According to PET-OMat-S (machine-learned potential), AlGaInP3 (P3m1, No. 156) has a ΔHf of -0.4 eV atom⁻¹. According to GFN1-xTB (tight binding), AlGa2In2P5 (Cm, No. 8) ((010) biaxial strain, ε = -1%) has an average volume per atom of 23 Å³ per atom. At the HSE06@PBE level, CaLi2SiO4 (I-42m, No. 121) (P = 7.5 GPa) shows a calculated electronic band gap of 7.7 eV. At the PBEsol level, Cu2CN2 (I4/mmm, No. 139) shows a stiffness matrix element C33 of 234.4 GPa, a stiffness matrix element C44 of 18.00 GPa, a polycrystalline Poisson's ratio ν (Hill average) of 0.397, a vL (polycrystal) of 5.719 km/s, a transverse wave speed cT in a polycrystalline solid of 2.360 km/s and a θD from elastic constants of 348.4 K. At the r2SCAN level, Sn4CuP3 (P-6m2, No. 187) (P = 1 GPa) shows an average volume per atom of 21 Å³ per atom. At the r2SCAN level, PtCoPAs (Pmm2, No. 25) shows a crystallographic density Dx of 10.16 g/cm³, a mean nearest-neighbour (NN) spacing of 2.373 Å, a cell length a of 3.559 Å, a lattice parameter b of 5.301 Å, a c lattice constant of 6.234 Å and a mean distance between the platinum site and the 8 closest atoms of 2.573 Å. According to SevenNet-l3i5 (machine-learned potential), Ni2CdSi (P63/mmc, No. 194) has a bulk modulus B of 114 GPa. According to PBE, AuNiSi4 (P4/mmm, No. 123) (P = 6 GPa) has a cell length a of 3.840 Å, a c lattice constant of 6.161 Å, a crystallographic density Dx of 6.727 g/cm³, a mean nearest-neighbour (NN) spacing of 2.389 Å, a min. Au–1NN distance of 2.581 Å and a longest Au–X distance (X = first-shell neighbor) of 2.581 Å. At the AM05 level, MoWVSi6 (Fmm2, No. 42) shows a DOS near EF (about ±0.2 eV) of 0.334 states/eV per atom. According to PBEsol, Nb2SrBaO6 (P4/mmm, No. 123) (under biaxial strain of -2.25% in the (001) plane, other dimensions fixed) (remark: doubtful) has an E(ε) − E(0) of 21.11 meV atom⁻¹. At the PET-OMat-S (machine-learned potential) level, SiO2 (P6422) (+3% uniaxial strain along [1-100]) shows an E(ε) − E(0) of 5.072 meV atom⁻¹ and a longitudinal stress in uniaxial tension (+) or compression (−) of 3.947 GPa. According to PBEsol, TiHf2SiO8 (I-4m2, No. 119) has a ΔHf of -3.3 eV atom⁻¹. According to PBEsol, ZnHgCd2S4 (Cm, No. 8) has a mean first-shell distance at the S site of 2.542 Å. At the rev-vdW-DF2 level, Zn5Ge3O8 (Cm, No. 8) (P = 1 GPa) shows a crystallographic density Dx of 6.002 g/cm³, a mean nearest-neighbour (NN) spacing of 1.941 Å and a mean distance between the zinc site and the 4 closest atoms of 2.113 Å. At the MACE-MPA-0+D3(BJ) (machine-learned potential) level, Sr2ZrHfO6 (P4/mcc) shows an average volume per atom of 14 Å³ per atom. According to PBE, PbLi4Se2I2 (P4/mmm, No. 123) (under uniaxial strain of +2.4% in the [100] direction) has an E(ε) − E(0) of 1.503 meV atom⁻¹ and a longitudinal stress in uniaxial tension (+) or compression (−) of 0.750 GPa.